In2AlGaO6 [Cm] was studied in HSE06+D3(BJ) (remark: doubtful: it includes the strain energy of another functional's geometry), where its ΔE_mix vs. Cmc21 InGaO3 and Cmc21 InAlO3 equals 2.170 meV/atom.